Ti₂AlN (P6₃/mmc), uniaxial [0001] strain of +0.8% by BEEF-vdW → average DOS within approximately ±0.2 eV of the Fermi level 0.483 states/eV per atom
GeBi₂Se₄ (R3̄m), (0001) in-plane biaxial strain of -0.8% by LDA → average DOS within approximately ±0.2 eV of the Fermi level 0.434 states/eV per atom
Rb₂CuTlF₆ (Fm3̄m) by MN15-L → average DOS within approximately ±0.2 eV of the Fermi level 0.321 states/eV per atom, spin polarization near E_F -72.93 %, largest atomic spin magnetic moment 0.471 μ_B
PdTeI₂ (P2₁/m), +0.75% [100]/[010] shear strain by LDA (remark: doubtful: this method may have relaxed the cell to another structure than the given one) → average DOS within approximately ±0.2 eV of the Fermi level 0.146 states/eV per atom
Au₄Zn₂Al (I4/mmm) by PBEsol → average DOS within approximately ±0.2 eV of the Fermi level 0.291 states/eV per atom
NbW₂Pt₂Al₄ (C222), at 4 gigapascals by PBEsol (remark: doubtful: the average over energy may be far from the value at the Fermi level itself, and can even change the other way) → average DOS within approximately ±0.2 eV of the Fermi level 0.704 states/eV per atom
ZrFeRhGa (F4̄3m) by WC → average DOS within approximately ±0.2 eV of the Fermi level 0.163 states/eV per atom, mean Fermi speed 2.801 10⁵ m/s
Zr₃C₂N (Immm), lattice parameters set to Ti₃C₂N values by PBEsol → average DOS within approximately ±0.2 eV of the Fermi level 0.195 states/eV per atom